Simulation summary

formula & symmetry & system & method & remark & result \\
\hline
hexagonal Sr$_{3}$SbN & No. 194 & holes & HSE06 + spin-orbit coupling & - & Seebeck coefficient at 600 K and a carrier concentration of 1e+18 cm⁻³ 429 μV K⁻¹; Seebeck coefficient at 600 K and a carrier concentration of 1e+19 cm⁻³ 240 μV K⁻¹; Seebeck coefficient at 600 K and a carrier concentration of 1e+20 cm⁻³ 105 μV K⁻¹ \\
orthorhombic La$_{3}$SbO$_{7}$ & No. 63 & T/K = 300 & DFT (r2SCAN) & - & median mean free path of heat-carrying phonons 24 nm; median group speed of heat-conducting phonon modes 3.1 km/s; thermal-conductivity-weighted median phonon lifetime 6.1 ps \\
monoclinic SrMn$_{3}$(P$_{2}$O$_{7}$)$_{2}$ & No. 14 & T/K = 300 & r²SCAN+U & - & median mean free path of heat-carrying phonons 23 nm; median group speed of heat-conducting phonon modes 3.0 km/s; thermal-conductivity-weighted median phonon lifetime 6.3 ps \\
KLuP2O7 & P21/c & - & DFT (r2SCAN) & - & specific isochoric heat capacity c$_{v}$ at T = 298 K 0.478 J/(g K) \\
SrCa2(PO4)2 & R-3m & - & DFT (r2SCAN) & has imaginary modes; without LO-TO splitting & top zone-centre optical mode 1061 1/cm \\
chalcopyrite InGaP2 & I-42d & - & DFT (r2SCAN) & signs depend on the cell's orientation & SHG tensor component d$_{14}$ 59.0 pm/V \\
monoclinic OsSbTe & No. 14 & holes & HSE06 + spin-orbit coupling & - & Seebeck coefficient at 300 K and a carrier concentration of 1e+18 cm⁻³ 582 μV K⁻¹; Seebeck coefficient at 300 K and a carrier concentration of 1e+19 cm⁻³ 385 μV K⁻¹; Seebeck coefficient at 300 K and a carrier concentration of 1e+20 cm⁻³ 203 μV K⁻¹; Seebeck coefficient at 300 K and a carrier concentration of 1e+21 cm⁻³ 89 μV K⁻¹ \\
Gd3BiO7 & Cmcm & - & r²SCAN and HSE06 & - & highest LO frequency of the IR-active modes 673 1/cm \\
cubic NaBaIrH$_{6}$ & No. 216 & - & DFT (r2SCAN) & signs depend on the cell's orientation & linear electrooptic coefficient r41 (ionic term) 1.49 pm/V \\
Rb7GdFe6O2(PO4)8 & P-1 & - & r²SCAN+U and HSE06 & - & ε$_{inf}$ 2.87; ionic permittivity 8.85; optical index n 1.69; double refraction 0.051; below-gap reflectance 0.066; optical polarizability 75.8 Å³ per formula unit \\
LaMgB3O7 & Cmme & at 300 K & DFT (r2SCAN) & - & percentage ratio of third-order to harmonic forces under classical thermal sampling 11; four-phonon percentage of the total scattering rate of heat-carrying phonons 6; 100 × κ$_{C}$/(κ$_{P}$ + κ$_{C}$) 7 \\
monoclinic LaYO$_{2}$(O$_{2}$) & No. 8 & - & DFT (r2SCAN) & signs depend on the cell's orientation & linear electrooptic coefficient r13 (ionic term) 0.59 pm/V; linear electrooptic coefficient r53 (ionic term) -0.50 pm/V; linear electrooptic coefficient r21 (ionic term) -0.97 pm/V; linear electrooptic coefficient r62 (ionic term) -0.82 pm/V; linear electrooptic coefficient r31 (ionic term) -0.31 pm/V; linear electrooptic coefficient r42 (ionic term) -0.53 pm/V \\
MgHgSe2 & Pmn21 & - & HSE06 + spin-orbit coupling & - & intrinsic σ/τ along the a axis at 900 K 0.0023 ×10¹⁸ per Ω m s; intrinsic electrical conductivity in the b direction divided by the relaxation time at 900 K 0.0013 ×10¹⁸ per Ω m s; σ$_{c}$/τ (undoped, 900 K) 0.0014 ×10¹⁸ per Ω m s \\
columbite-type MnTa$_{2}$O$_{6}$ & - & - & r²SCAN+U & - & phonon contribution to the Helmholtz free energy (T = 50 K) 68 meV atom⁻¹; phonon contribution to the Helmholtz free energy (T = 100 K) 67 meV atom⁻¹; phonon contribution to the Helmholtz free energy (T = 200 K) 58 meV atom⁻¹; phonon contribution to the Helmholtz free energy (T = 298 K) 41 meV atom⁻¹; phonon contribution to the Helmholtz free energy (T = 600 K) -45 meV atom⁻¹; phonon contribution to the Helmholtz free energy (T = 1000 K) -214 meV atom⁻¹ \\
monoclinic Sr$_{8}$V$_{6}$O$_{19}$ & No. 5 & - & r²SCAN+U and HSE06 & signs depend on the cell's orientation & piezoelectric modulus e$_{14}$ 0.01 C/m2; piezoelectric modulus e$_{16}$ 0.09 C/m2; piezoelectric modulus e$_{21}$ 0.13 C/m2; piezoelectric modulus e$_{22}$ 0.58 C/m2; piezoelectric modulus e$_{23}$ 0.12 C/m2; piezoelectric modulus e$_{25}$ 0.03 C/m2 \\
monoclinic CaCuP$_{2}$O$_{7}$ & No. 14 & T/K = 300 & DFT (r2SCAN) & - & phonon frequency below which 50% of the heat is carried 64 1/cm; phonon frequency below which 90% of the heat is carried 174 1/cm \\